Q: What does DFT-r2SCAN give for a neutral Pb interstitial in Pb4Se3Te (Cmmm) (32-atom cell)?
A: The largest shift of a host atom is 1.393 Å.

Task: estimate the DFT-r2SCAN result for neutral interstitial Li (Li_i) in barium zirconium chromium oxide Ba3ZrCr2O9 (P-3m1) (30-atom cell).
Answer: largest shift of a host atom 0.354 Å